Task: estimate the r²SCAN result for SrCa₂Ga₂Si₂ (space group Immm, #71).
Answer: interband part of Im ε(ω) at a photon energy of 3 eV 14 and interband part of Im ε(ω) at a photon energy of 5 eV 7.1

Q: What does r²SCAN shifted to the HSE06 gap give for Au₂S (space group Cmcm, #63)?
A: The refractive index in the long-wavelength limit is 3.13, the high-frequency dielectric constant is 9.77, the index of refraction at 589 nm is 3.59, the optical anisotropy Δn in the long-wavelength limit is 0.315, the Δn(589 nm) is 0.222 and the direct absorption edge (α = 1 μm⁻¹) is 1.13 eV.